{"formula": "amorphous oxide of In and Zn in the atomic ratio 1:5", "case": "Zn atom (bonded to 4 O at 1.92 to 2.01 Å), defect-free, quenched sample 3", "xc": "DFT-r2SCAN", "remark": "such values missed their lab check; a learned potential made the glass; the sign means little, as η is near 1", "⁶⁷Zn quadrupole coupling C_Q (eQV_zz/h) [MHz]": 14.7, "EFG tensor asymmetry": 0.99}
{"formula": "amorphous oxide of Ga and Zn in the atomic ratio 1:1", "case": "Zn atom (bonded to 4 O at 1.95 to 2.13 Å), defect-free, quenched sample 6", "xc": "DFT-r2SCAN", "remark": "such values missed their lab check; a learned potential made the glass", "⁶⁷Zn quadrupole coupling C_Q (eQV_zz/h) [MHz]": 18.5, "EFG tensor asymmetry": 0.33}